Compound; Case; Functional; Remark; log10(R_Ru(0001)/R_SiO2) for uptake at 150 °C; log10(R_Ru(0001)/R_SiO2) for uptake at 250 °C; log10(R_Ru(0001)/R_SiO2) for uptake at 350 °C
clean Ru(0001) vs. amorphous SiO2 with 4.1 OH/nm²; "initial uptake of tetrakis(dimethylamido)titanium after the inhibitor bis(dimethylamino)dimethylsilane (100 Pa; a full layer wherever it stays), p_precursor = 10 Pa"; transition-state theory on r2SCAN+rVV10 (no better than guessing on published processes); "this method missed its lab check on sticking probabilities; first steps on ideal surfaces, not a film's selectivity; one patch of a glass that a learned potential made; the slab has a lower form; this approach missed its lab check on selectivity; uptake on Ru(0001) may be too high; uptake on SiO2 may be too high"; -9.9; -8.6; -7.7